orthorhombic Cu5Zn7Ca2Ge4 (Fmm2) by N12 (remark: doubtful: it includes the strain energy of another functional's geometry) => E_f -0.19 eV per atom
γ-Mg2GeO4 by vdW-DF-C09 => average electron effective mass 0.30 mₑ
hexagonal AgLaMg (P-62m), substitutional palladium on the silver site (6-fold site), 1-in-9 replacement by hybrid DFT (HSE06) => density of states within about 0.4 eV of the Fermi energy 0.773 states/eV per atom
orthorhombic Co2Cr (Cmcm) by DFT (r2SCAN) => minimum optical phonon frequency ω_min at the Γ point (imaginary modes negative) 148.9 cm⁻¹